Computed values

Compound & Symmetry & Theory & Relative energy vs. Cmcm ordering [meV per atom] \\
\hline
AgNCO & Pm, No. 6 & rev-vdW-DF2 & 56.21 \\